Simulation summary

DFT (r2SCAN) run on monoclinic AuPt₈B₅ (C2/m) finished: colour CIELAB (L*) = 76, colour CIELAB (a*) = 0.00, colour CIELAB (b*) = 2, colour CIELAB (C*) = 2
DFT (r2SCAN) run on IrGeAs (P21/c) finished: reflectance (450 nm) = 46 %, reflectance (550 nm) = 44 %, reflectance (633 nm) = 43 %, reflectance (650 nm) = 44 %